DFT results

Calculations on one He atom in amorphous GeSe with rev-vdW-DF2 on r2SCAN+rVV10 geometries (remark: not checked against measurements; a learned potential made the glass) yield a dissolution energy at the most favourable site (referenced to the free gas, negative for binding, 5-cell median) of 0.07 eV. Calculations on one NO molecule in glassy As2Se3 with r2SCAN+rVV10 (remark: not checked against measurements; a learned potential made the glass; the search can miss sites where the gas takes an electron or reacts) yield a dissolution energy at the most favourable site (referenced to the free gas, negative for binding, 5-cell median) of -0.34 eV and a dissolution energy at the most favorable site including zero-point energy (referenced to the free gas, negative for binding, median across 5 cells) of -0.31 eV. With r2SCAN on r2SCAN+rVV10 geometries, we obtain for one triplet O2 molecule in glassy TiSi2O6 (remark: not checked against measurements; a learned potential made the glass; the search can miss sites where the gas takes an electron or reacts) a dissolution energy at the most favourable site (referenced to the free gas, negative for binding, 5-cell median) of -0.10 eV. With PBE0-D3(BJ) on r2SCAN+rVV10 geometries, we obtain for one Kr atom in glassy GeS2 (remark: not checked against measurements; a learned potential made the glass) a dissolution energy at the most favourable site (referenced to the free gas, negative for binding, 5-cell median) of -0.24 eV.